Computed values

According to r2SCAN, half-Heusler MgNiBi (space group F-43m, cubic) has a formation energy of -0.2 eV per atom. According to r2SCAN, the random-alloy phase of ZnGe0.75Si0.25As2 (space group I-42d, tetragonal) has a formation energy of -0.2 eV per atom.